{"formula": "Ga₂AlIn₃N₆", "sg": "P1", "xc": "hybrid DFT (HSE06)", "median optical excitation energy [eV]": 7.528}